compound & space group & system & method & remark & result & experiment \\
\hline
tetragonal BaAl$_{2}$ZrO$_{6}$ & I$\bar{4}$2m & - & SevenNet-l3i5 (machine-learned potential) & without LO-TO splitting & highest optical phonon frequency at Γ 667 1/cm & - \\
orthorhombic SnGe & Imm2 & uniaxial [010] strain of +2%, laterally clamped & MACE-MPA-0 (machine-learned potential) & - & strain energy E$_{s}$ 2.326 meV/atom; longitudinal stress in uniaxial tension (+) or compression (−) 1.235 GPa & - \\
orthorhombic FePtMn & Imm2 & - & DFT (PBE) & not the ground state & total magnetic moment per atom 2.24 μ_B/atom & - \\
β-SiC & - & +2.4% [001] uniaxial strain & PBE0 & - & computed smallest direct gap 6.498 eV & unstrained SiC (cubic, F-43m): smallest direct gap = 6.0 eV (300 K) \\
orthorhombic HfTiZr$_{2}$O$_{8}$ & Immm & using the HfTiGe$_{2}$O$_{8}$ cell parameters & DFT (PBE) & - & computed band-gap energy 2.93 eV & - \\
NbHf3O8 & P2/m & +2% uniaxial strain along [010] & r2SCAN meta-GGA & doubtful & density of states within about 0.4 eV of the Fermi energy 0.258 states/eV per atom & - \\
rock-salt HfN & - & - & DFT (PBEsol) & - & ΔE$_{f}$ -1.95 eV per atom & formation enthalpy = -369.2 kJ/mol, or -1.9132 eV/atom (298.15 K) \\
cubic MgNb$_{3}$ & Fm$\bar{3}$m & - & DFT (PBE) & doubtful: it includes the strain energy of another functional's geometry & energy relative to the Pm$\bar{3}$n phase 16.79 meV/atom & - \\
MoVS4 & P-6m2 & - & r2SCAN meta-GGA & - & total magnetic moment per atom 0.16 μ_B/atom & - \\
SnSe & - & atomically thin sheet & HSE03 & - & electron affinity (EA) 3.28 eV & - \\
orthorhombic Mo$_{3}$SnS$_{4}$Se$_{4}$ & Pmm2 & - & vdW-DF-cx & - & density of states within about 0.4 eV of the Fermi energy 0.241 states/eV per atom & - \\
BaSrTi2O6 & P4mm & - & DFT (PBEsol) & doubtful & hole effective mass m$_{h}$* harmonically averaged over directions 1.175 mₑ & - \\
rhombohedral La$_{2}$Ag$_{4}$ZnGa & R$\bar{3}$m & - & DFT-LDA & - & crystal density 8.493 g/cm³; mean nearest-neighbor separation 2.749 Å; a 5.004 Å; unit cell dimension c 22.84 Å; mean Zn-site bond distance (CN = 14) 3.197 Å & - \\
orthorhombic WB & - & -1.5% [001] uniaxial strain & rev-vdW-DF2 & - & density of states within about 0.2 eV of the Fermi energy 0.411 states/eV per atom; average v$_{F}$ 6.646 10⁵ m/s & - \\
trigonal Cd$_{6}$Se$_{5}$Te & P3m1 & - & DFT (PBEsol) & - & mean atomic volume 29.1 Å^3/atom & - \\
MgCd2Zn3O6 & C222 & -0.5% biaxial strain in the (010) plane & DFT (PBE) & - & longest Zn bond length in the first coordination shell 2.028 Å; lattice strain Δd/d$_{0}$ of the (010) planes 0.770 % & - \\
rhombohedral MgTiO$_{3}$ & R$\bar{3}$c & - & DFT (PBEsol) & doubtful & electron effective mass m* 0.86 mₑ & - \\
tetragonal SrCaHf$_{2}$O$_{6}$ & P4/mmm & - & PW91 & doubtful & hole effective mass m$_{h}$* harmonically averaged over directions 1.225 mₑ & - \\
tetragonal Ni$_{2}$Cu$_{3}$Al$_{5}$ & P4/mmm & [001]–[100] shear strain: +4.5% & EAM (force field) & - & σ$_{shear}$ 2.394 GPa & - \\
cubic MoOS & F$\bar{4}$3m & - & SCAN & - & total magnetic moment per atom 0.67 μ_B/atom & - \\
tetragonal TaSbV$_{2}$O$_{10}$ & P4 & (001)-plane biaxial strain: +1.6%, cell clamped out of plane & DFT (PBEsol) & - & electron effective mass m* 1.15 mₑ & - \\
orthorhombic TaMo$_{4}$ & Fmmm & - & EAM (force field) & - & mean atomic volume 16.0 Å^3/atom & - \\
tetragonal Hf1 Nb1 O6 Pb2 & #99 & at 9 GPa & DFT (PBE) & - & computed band-gap energy 0.00 eV & - \\
orthorhombic Ga$_{2}$AlNP$_{2}$ & Imm2 & at p = 20 GPa & PBE+D3(BJ) & without LO-TO splitting & highest optical phonon frequency at Γ 723 1/cm & - \\